HSE06 predicts that triclinic Ti₁₆Sn₃VO₄₀ in P1 has a calculated E_gap of 3.2 eV. HSE06 predicts that orthorhombic SbO(AsO₄) in P2₁2₁2₁ has a calculated E_gap of 3.9 eV.